Ba$_{2}$ScAuO$_{6}$ (Fm$\bar{3}$m, No. 225) by PBEsol → wavenumber of the lowest-lying optical phonon at the Brillouin zone centre (negative if imaginary) 102.0 1/cm, average ε$_{∞}$ 6.460, orientationally averaged refractive index in the long-wavelength limit 2.542, birefringence Δn (n$_{e}$ − n$_{o}$) 0.000
BaScCuTe$_{3}$ (Cmcm, No. 63) by PET-MAD-S 1.6 (machine-learned potential) → wavenumber of the lowest-lying optical phonon at the Brillouin zone centre (negative if imaginary) 43.53 1/cm, directionally averaged lattice thermal conductivity κ$_{L}$ at 300 K 1.739 W m⁻¹ K⁻¹, Tr(κ$_{L}$)/3 at 300 K with zero isotopic mass variance 1.750 W m⁻¹ K⁻¹